At the PBE level, CoGeNi (#156) (same cell size and shape as PdNiGe) shows an average nearest-neighbour interatomic distance of 2.468 Å and an average distance from the Co site to its first coordination shell of 2.720 Å.
According to PBEsol, AlNi6Pd (#123) (+1.6% equibiaxial strain in (001), other strain components zero) has an average nearest-neighbour interatomic distance of 2.512 Å, a minimum first-shell distance around Pd of 2.559 Å and a distance from palladium to the furthest atom in its first coordination sphere of 2.563 Å.
At the LDA level, Cu3Sn (#187) (same cell size and shape as Au3Sn) shows an average nearest-neighbour interatomic distance of 2.637 Å and a mean distance d_avg of the 12 nearest atoms from the Cu site of 2.906 Å.
According to PBE, Si5Sn3 (#160) (+2% equibiaxial strain in (0001), other strain components zero) has an average nearest-neighbour interatomic distance of 2.554 Å, a minimum first-shell distance around Sn of 2.625 Å and a distance from tin to the furthest atom in its first coordination sphere of 2.651 Å.
At the PBEsol level, tetragonal Ru2Si3 (P-4c2) (-4.5% uniaxial strain along [001], other dimensions held) shows an average nearest-neighbour interatomic distance of 2.288 Å, a minimum first-shell distance around Ru of 2.265 Å and a distance from ruthenium to the furthest atom in its first coordination sphere of 2.992 Å.
According to PBE, CaO6PbTi2 (#99) (uniaxial [110] strain of +1.5%, laterally clamped) has an average nearest-neighbour interatomic distance of 1.978 Å, a minimum first-shell distance around Pb of 2.484 Å and a distance from lead to the furthest atom in its first coordination sphere of 2.827 Å.
At the PBEsol level, WMoGeSi3 (Amm2) (+1% biaxial strain in the (100) plane, other dimensions held) shows an average nearest-neighbour interatomic distance of 2.616 Å, a minimum first-shell distance around Si of 2.598 Å and a distance from silicon to the furthest atom in its first coordination sphere of 2.735 Å.
At the r2SCAN level, Ge2SeTe (#8) (strained +1.2% in shear between [100] and [010]) shows an average nearest-neighbour interatomic distance of 2.662 Å, a minimum first-shell distance around Se of 2.609 Å and a distance from selenium to the furthest atom in its first coordination sphere of 3.253 Å.
At the PBE level, a 2D sheet of PtSSe shows an average nearest-neighbour interatomic distance of 2.454 Å, a z_max − z_min of the atomic positions of 2.541 Å, an a-axis length of 3.657 Å and a mean distance d_avg of the 6 nearest atoms from the Pt site of 2.465 Å.
According to PBEsol, a 2D sheet of As2Br2TaV (strained +1% along both in-plane axes) has an average nearest-neighbour interatomic distance of 2.531 Å, a z_max − z_min of the atomic positions of 3.348 Å, a minimum first-shell distance around V of 2.485 Å and a distance from vanadium to the furthest atom in its first coordination sphere of 2.600 Å.
According to r2SCAN, BiO3Ru (#161) (uniaxial [0001] strain of +2.4%, laterally clamped) has an average nearest-neighbour interatomic distance of 2.127 Å, a minimum first-shell distance around O of 2.062 Å and a distance from oxygen to the furthest atom in its first coordination sphere of 2.074 Å.
According to r2SCAN, a sheet of Mo2S3Te (-1.5% biaxial strain in its plane) has an average nearest-neighbour interatomic distance of 2.442 Å, a z_max − z_min of the atomic positions of 4.035 Å, a minimum first-shell distance around Mo of 2.384 Å and a distance from molybdenum to the furthest atom in its first coordination sphere of 2.713 Å.
At the PBEsol level, δ′-NbN (P63/mmc) (+3% uniaxial strain along [0001], other dimensions held) shows an average nearest-neighbour interatomic distance of 2.219 Å, a minimum first-shell distance around Nb of 2.219 Å and a distance from niobium to the furthest atom in its first coordination sphere of 2.219 Å.
At the LDA level, Sc2CS (R3m) (remark: doubtful) shows an average nearest-neighbour interatomic distance of 2.177 Å, an a-axis length of 3.658 Å and an average distance from the Sc site to its first coordination shell of 2.157 Å.
According to PBEsol, InLiO (#123) (-2.25% equibiaxial strain in (001), other strain components zero) has an average nearest-neighbour interatomic distance of 2.118 Å, a minimum first-shell distance around In of 2.231 Å and a distance from indium to the furthest atom in its first coordination sphere of 2.231 Å.
According to PBEsol, AlN (F-43m) (+2.4% uniaxial strain along [111], other dimensions held) has an average nearest-neighbour interatomic distance of 1.906 Å, a minimum first-shell distance around N of 1.906 Å and a distance from nitrogen to the furthest atom in its first coordination sphere of 1.926 Å.